Simulation summary

## amorphous InGaZnO4 of low density (4.75 g/cm³), O atom (bonded to 2 Ga; to 1 In and 2 Ga without the defect; 1.55 Å from the defect) at interstitial H (charge -1; as a hydroxyl; nearest metals Ga at 2.3 Å, Zn at 2.5 Å, Ga at 2.7 Å, Ga at 2.8 Å and Zn at 3.0 Å)
HSE06 on r2SCAN geometries results
remark: such values missed their lab check; a learned potential made the glass; it may ionize in a larger cell; metals trap two of the electrons, and in HSE06 such forms are almost never as stable as charge +1; includes a lasting rearrangement of the glass
¹⁷O quadrupole coupling C_Q (eQV_zz/h): -5.30 MHz

## amorphous indium gallium zinc oxide with an atomic ratio of In:Ga:Zn = 1:1:4, O atom (bonded to 3 In and 1 Zn; 3.19 Å from the defect) at an O vacancy holding one H (charge +1; as H on metal; the missing O was bonded to 1 In and 2 Zn; nearest metals Zn at 1.8 Å, In at 2.0 Å, Zn at 3.0 Å, Zn at 3.1 Å and Ga at 3.1 Å)
r2SCAN results
remark: such values missed their lab check; a learned potential made the glass
¹⁷O quadrupole coupling C_Q (eQV_zz/h): 1.44 MHz
η (EFG): 0.86

## amorphous In-Zn oxide (In:Zn = 1:1), O atom (bonded to 3 In and 1 Zn at 1.96 to 2.32 Å), defect-free, quenched sample 3
r2SCAN results
remark: such values missed their lab check; a learned potential made the glass
¹⁷O quadrupole coupling C_Q (eQV_zz/h): 3.06 MHz
η (EFG): 0.35

## a-In-Ga-O (cation ratio In:Ga = 3:1), O atom (bonded to 3 In and 1 Ga at 1.90 to 2.35 Å), defect-free, quenched sample 3
r2SCAN with semicore states results
remark: such values missed their lab check; a learned potential made the glass
¹⁷O quadrupole coupling C_Q (eQV_zz/h): -3.11 MHz

## amorphous indium gallium zinc oxide with an atomic ratio of In:Ga:Zn = 1:1:2, O atom (bonded to 1 Ga and 2 Zn at 1.84 to 1.92 Å), defect-free, quenched sample 5
r2SCAN results
remark: such values missed their lab check; a learned potential made the glass
¹⁷O quadrupole coupling C_Q (eQV_zz/h): 5.43 MHz
η (EFG): 0.39

## amorphous indium gallium zinc oxide with an atomic ratio of In:Ga:Zn = 3:1:2, O atom (bonded to 3 In and 1 Zn; 3.86 Å from the defect) at interstitial H (charge -1; as H on metal; nearest metals In at 1.7 Å, In at 3.1 Å, In at 3.3 Å, Ga at 3.6 Å and Zn at 3.7 Å)
HSE06 on r2SCAN geometries results
remark: such values missed their lab check; a learned potential made the glass; usually not the lowest form at this charge
¹⁷O quadrupole coupling C_Q (eQV_zz/h): -3.63 MHz

## amorphous In-Ga-Zn oxide (In:Ga:Zn = 2:1:1), O atom (bonded to 2 In and 1 Ga at 1.85 to 2.09 Å), defect-free, quenched sample 7
r2SCAN with semicore states results
remark: such values missed their lab check; a learned potential made the glass
¹⁷O quadrupole coupling C_Q (eQV_zz/h): 4.65 MHz

## amorphous In2O3 (a-In2O3), O atom (bonded to 4 In; 3.13 Å from the defect) at an O vacancy holding two H (charge +2; as one H on metal and a hydroxyl; the missing O was bonded to 4 In; nearest metals In at 1.9 Å, In at 2.2 Å, In at 2.3 Å, In at 2.5 Å and In at 3.7 Å)
LAK on r2SCAN geometries results
remark: such values missed their lab check; a learned potential made the glass
¹⁷O quadrupole coupling C_Q (eQV_zz/h): -1.99 MHz

## amorphous In-Ga-Zn oxide (In:Ga:Zn = 5:1:6), O atom (bonded to 3 In and 1 Zn; 2.58 Å from the defect) at an O vacancy holding one H (charge +1; as H on metal; the missing O was bonded to 1 In, 1 Ga and 1 Zn; nearest metals Zn at 1.8 Å, Ga at 2.0 Å, In at 2.7 Å, Zn at 3.3 Å and Zn at 3.4 Å)
LAK on r2SCAN geometries results
remark: such values missed their lab check; a learned potential made the glass
¹⁷O quadrupole coupling C_Q (eQV_zz/h): -1.25 MHz

## amorphous indium gallium zinc oxide with an atomic ratio of In:Ga:Zn = 2:1:2, O atom (bonded to 1 Ga and 2 Zn; to 1 Ga and 3 Zn without the defect; 2.83 Å from the defect) at an O vacancy holding two H (charge 0; as two H on metals; the missing O was bonded to 1 In, 1 Ga and 2 Zn; nearest metals Zn at 2.0 Å, Zn at 2.0 Å, Ga at 2.5 Å, In at 2.8 Å and Zn at 3.1 Å)
LAK on r2SCAN geometries results
remark: such values missed their lab check; a learned potential made the glass; includes a lasting rearrangement of the glass; the sign means little, as η is near 1
¹⁷O quadrupole coupling C_Q (eQV_zz/h): -4.63 MHz

## amorphous indium gallium zinc oxide with an atomic ratio of In:Ga:Zn = 2:2:1, O atom (bonded to 2 Ga and 1 Zn; 2.74 Å from the defect) at interstitial H (charge -1; as H on metal; nearest metals Ga at 1.7 Å, Zn at 1.8 Å, Zn at 2.7 Å, Ga at 3.0 Å and Ga at 3.1 Å)
r2SCAN results
remark: such values missed their lab check; a learned potential made the glass; usually not the lowest form at this charge
¹⁷O quadrupole coupling C_Q (eQV_zz/h): 4.88 MHz
η (EFG): 0.37

## a-In-Zn-O (cation ratio In:Zn = 1:3), O atom (bonded to 1 In and 3 Zn; 2.71 Å from the defect) at interstitial H (charge -1; as H on metal; nearest metals Zn at 1.6 Å, Zn at 1.7 Å, In at 2.7 Å, Zn at 2.7 Å and In at 2.8 Å)
LAK on r2SCAN geometries results
remark: such values missed their lab check; a learned potential made the glass; usually not the lowest form at this charge
¹⁷O quadrupole coupling C_Q (eQV_zz/h): 2.43 MHz

## amorphous In-Ga-Zn oxide (In:Ga:Zn = 10:1:1), O atom (bonded to 4 In; 3.70 Å from the defect) at interstitial H (charge -1; as a hydroxyl; nearest metals In at 2.4 Å, In at 2.5 Å, In at 2.5 Å, In at 2.6 Å and In at 3.1 Å)
HSE06 on r2SCAN geometries results
remark: such values missed their lab check; a learned potential made the glass; it may ionize in a larger cell; metals trap two of the electrons, and in HSE06 such forms are almost never as stable as charge +1; includes a lasting rearrangement of the glass
¹⁷O quadrupole coupling C_Q (eQV_zz/h): 2.50 MHz

## amorphous Ga2O3 (a-Ga2O3), O atom (bonded to 3 Ga; 3.04 Å from the defect) at interstitial H (charge -1; as a hydroxyl; nearest metals Ga at 2.4 Å, Ga at 2.7 Å, Ga at 2.8 Å, Ga at 2.9 Å and Ga at 3.1 Å)
LAK on r2SCAN geometries results
remark: such values missed their lab check; a learned potential made the glass; metals trap two of the electrons, and in HSE06 such forms are almost never as stable as charge +1
¹⁷O quadrupole coupling C_Q (eQV_zz/h): 4.72 MHz

## amorphous indium gallium zinc oxide with an atomic ratio of In:Ga:Zn = 4:2:3, O atom (bonded to 3 In and 1 Zn; 3.51 Å from the defect) at an O vacancy (charge +2; the missing O was bonded to 3 In and 1 Ga; nearest metals In at 2.0 Å, In at 2.4 Å, In at 2.7 Å, Ga at 2.9 Å and In at 3.2 Å)
LAK on r2SCAN geometries results
remark: such values missed their lab check; a learned potential made the glass
¹⁷O quadrupole coupling C_Q (eQV_zz/h): -1.52 MHz

## a-Ga-Zn-O (cation ratio Ga:Zn = 5:1), O atom (bonded to 3 Ga; 2.76 Å from the defect) at an O vacancy (charge 0; the missing O was bonded to 3 Ga; nearest metals Ga at 1.5 Å, Ga at 1.6 Å, Ga at 2.2 Å, Ga at 3.4 Å and Ga at 3.7 Å)
HSE06 on r2SCAN geometries results
remark: such values missed their lab check; a learned potential made the glass
¹⁷O quadrupole coupling C_Q (eQV_zz/h): 5.99 MHz

## amorphous indium gallium zinc oxide with an atomic ratio of In:Ga:Zn = 1:3:2, O atom (bonded to 1 In and 2 Ga; 3.53 Å from the defect) at an O vacancy (charge 0; the missing O was bonded to 1 In, 1 Ga and 1 Zn; nearest metals Ga at 1.4 Å, Zn at 1.6 Å, In at 2.4 Å, Ga at 3.1 Å and In at 3.4 Å)
HSE06 on r2SCAN geometries results
remark: such values missed their lab check; a learned potential made the glass
¹⁷O quadrupole coupling C_Q (eQV_zz/h): 5.20 MHz

## a-In-Ga-O (cation ratio In:Ga = 1:1), O atom (bonded to 2 In and 1 Ga; 3.09 Å from the defect) at an O vacancy holding one H (charge -1; as H on metal; the missing O was bonded to 2 In and 1 Ga; nearest metals Ga at 1.7 Å, In at 2.3 Å, In at 2.4 Å, Ga at 3.1 Å and In at 3.2 Å)
r2SCAN results
remark: such values missed their lab check; a learned potential made the glass; metals trap two of the electrons, and in HSE06 such forms are almost never as stable as charge +1
¹⁷O quadrupole coupling C_Q (eQV_zz/h): 4.97 MHz
η (EFG): 0.12